hybrid DFT (HSE06) gives cubic WV6Ge [Pm-3] a Poisson's ratio (Voigt–Reuss–Hill average) of 0.319, a polycrystalline longitudinal sound velocity of 6.254 km s⁻¹, a transverse elastic wave velocity in the polycrystal of 3.225 km s⁻¹ and a θ_D from the mean sound velocity of 451.2 K.

rVV10 predicts that trigonal Zn2SCl2 [P-3m1] (remark: doubtful: two programs disagree under rVV10) has a Poisson's ratio (Voigt–Reuss–Hill average) of 0.298.

DFT-PBEsol predicts that tetragonal GaRh2Ti [I4/mmm] has a Poisson's ratio (Voigt–Reuss–Hill average) of 0.309, a polycrystalline longitudinal sound velocity of 6.003 km s⁻¹, a transverse elastic wave velocity in the polycrystal of 3.159 km s⁻¹ and a θ_D from the mean sound velocity of 438.0 K.

DFT (LDA) gives MgTiF6 [Fm-3m] a Poisson's ratio (Voigt–Reuss–Hill average) of 0.291, a polycrystalline longitudinal sound velocity of 7.436 km s⁻¹, a transverse elastic wave velocity in the polycrystal of 4.040 km s⁻¹ and a θ_D from the mean sound velocity of 561.3 K.

hybrid DFT (HSE06) predicts that cubic InPd4Lu [F-43m] has a Poisson's ratio (Voigt–Reuss–Hill average) of 0.367, a polycrystalline longitudinal sound velocity of 4.049 km s⁻¹, a transverse elastic wave velocity in the polycrystal of 1.854 km s⁻¹ and a θ_D from the mean sound velocity of 238.5 K.

DFT-PBEsol predicts that Ta3Rh [Pm-3n] has a Poisson's ratio (Voigt–Reuss–Hill average) of 0.296, a polycrystalline longitudinal sound velocity of 4.963 km s⁻¹, a transverse elastic wave velocity in the polycrystal of 2.669 km s⁻¹ and a θ_D from the mean sound velocity of 347.2 K.

DFT-PBEsol gives cubic Ta2NaKO6 [Fm-3m] a Poisson's ratio (Voigt–Reuss–Hill average) of 0.250, a polycrystalline longitudinal sound velocity of 7.327 km s⁻¹, a transverse elastic wave velocity in the polycrystal of 4.231 km s⁻¹ and a θ_D from the mean sound velocity of 602.3 K.

DFT-PBEsol predicts that Mg2PbO4 [Fd-3m] has a Poisson's ratio (Voigt–Reuss–Hill average) of 0.334, a polycrystalline longitudinal sound velocity of 5.639 km s⁻¹, a transverse elastic wave velocity in the polycrystal of 2.818 km s⁻¹ and a θ_D from the mean sound velocity of 411.6 K.